Calculated properties

In₅CrTi [No. 65]
functional: r2SCAN
modulus of elasticity in shear: 33 GPa
elastic modulus (E): 85 GPa

W₄NaSi₈N₁₆ [No. 187]
functional: r2SCAN
modulus of elasticity in shear: 53 GPa
elastic modulus (E): 134 GPa

Ta₂K₃As₄O₁₂Cl [No. 147]
functional: r2SCAN
modulus of elasticity in shear: 22 GPa
elastic modulus (E): 50 GPa

GaNiLa [No. 14]
functional: r2SCAN
modulus of elasticity in shear: 25 GPa
elastic modulus (E): 66 GPa